crystal  case  method  remark  result
low quartz (silicon(IV) oxide)  nearest-neighbor B_Si–H_i pair, spin magnetic moments of 1 and 0 μB in charge states -1 and -2, respectively  r2SCAN  one charge is never the lowest (negative U); it has rearranged away from the named sites; the pair isn't bound at some charges; one vibration describes it poorly; such values missed their lab check  Huang Rhys factor (charge -1, from the geometry of charge -2) 64; effective phonon energy (charge -1, along the -1/-2 configuration coordinate) 34 meV; Huang Rhys factor (charge -2, from the geometry of charge -1) 38; effective phonon energy (charge -2, along the -1/-2 configuration coordinate) 67 meV; emission width at 0 K (hole capture at charge -2) 0.67 eV
monoclinic hafnium(IV) oxide  N_i, M_tot = 0 μ_B at q = +1, M_tot = 1 μ_B at q = 0, metastable state at q = +1  DD-r2SCAN  a lower electronic state was found; one vibration describes it poorly; from an extrapolated curve; such values missed their lab check  Huang Rhys factor (charge 0, from the geometry of charge +1) 150